First-principles data

- γ-TeO2 (P212121), +4.5% shear strain between [010] and [001]: GGA-PBEsol E(ε) − E(0) 4.584 meV/atom, shear component of the stress tensor 2.147 GPa
- ordered Zn0.5Hg0.5Se (Cm), -1% uniaxial strain along [001]: GGA-PBEsol E(ε) − E(0) 0.424 meV/atom, σ (uniaxial, tension positive) -0.530 GPa